DFT results

## AlTiSbO6 (space group Pnc2), interstitial F
the study of a defect (r2SCAN, against HSE06's band edges) results
defect's formation energy in mid-gap, under the growth that favours it: 4.10 eV
mid-gap cost of interstitial F from its element: 1.34 eV